Simulation summary

- monoclinic TaO2 [P21/c], (010) face, 4.8-Å-thick slab: HSE γ_surf 1.32 J m-2
- tetragonal Pt4NiAg [P4/mmm], (101) face, 8.0-Å-thick slab: HSE (remark: doubtful: it includes the strain energy of another functional's geometry) γ_surf 1.60 J m-2